Calculated properties

At the r2SCAN+rVV10 level, S<sub>4</sub>SrTaTl [P2<sub>1</sub>/m] shows an effective mass of electrons of 1.10 m_0.

At the r²SCAN level, P<sub>5</sub>Sr [P2<sub>1</sub>] shows an effective mass of electrons of 0.60 m_0.

At the r²SCAN level, Ba<sub>3</sub>Ca<sub>2</sub>Mo<sub>2</sub>O<sub>12</sub>Sr [P-4m2] shows an effective mass of electrons of 1.00 m_0.

At the r²SCAN level, AlGaHgS<sub>4</sub> [I-4] shows an effective mass of electrons of 0.27 m_0.

At the r²SCAN level, F<sub>6</sub>LiNa<sub>2</sub>Tl [P2<sub>1</sub>/c] shows an effective mass of electrons of 0.90 m_0.

According to r²SCAN, F<sub>3</sub>Rb<sub>2</sub>Tl [C2/m] has an effective mass of electrons of 0.75 m_0.

According to r2SCAN+rVV10, Y2S3 [Ia-3] has an effective mass of electrons of 0.61 m_0.

According to r2SCAN+rVV10, BiCsKTl [F-43m] has an effective mass of electrons of 0.28 m_0.

At the r2SCAN+rVV10 level, ordered Mg<sub>0.5</sub>Cd<sub>0.5</sub>I<sub>2</sub> [R-3m] shows an effective mass of electrons of 0.67 m_0.

According to r²SCAN, AcLaO<sub>8</sub>Pa<sub>2</sub> [I-4m2] has an effective mass of electrons of 2.80 m_0.

According to r2SCAN+rVV10, C<sub>16</sub>H<sub>15</sub>N [P2<sub>1</sub>] has an effective mass of electrons of 2.30 m_0.

At the r2SCAN+U+rVV10 level, BaCl<sub>4</sub>Co [I4<sub>1</sub>/amd] shows an effective mass of electrons of 27.00 m_0.

At the r²SCAN level, Al<sub>2</sub>GaO<sub>12</sub>P<sub>3</sub> [C2] shows an effective mass of electrons of 0.62 m_0.

At the r²SCAN level, AgO<sub>8</sub>S<sub>2</sub>Tl [C2/m] shows an effective mass of electrons of 0.75 m_0.

At the r2SCAN+rVV10 level, F<sub>8</sub>H<sub>2</sub>RuTl [C2/m] shows an effective mass of electrons of 25.00 m_0.

At the r2SCAN+rVV10 level, Se<sub>4</sub>SiSr<sub>2</sub> [P2<sub>1</sub>/m] shows an effective mass of electrons of 0.75 m_0.